Calculated properties

r²SCAN predicts that V substituting for Mo (next to 8 W) in TaW3Mo4 in Pmmm (1 in 16) has a density of electronic states g(E) within roughly 0.4 eV on either side of the Fermi level of 0.444 states/eV per atom.
optB88-vdW predicts that Au₅PdCa₆ in No. 12 has a density of electronic states g(E) within roughly 0.4 eV on either side of the Fermi level of 0.573 states/eV per atom.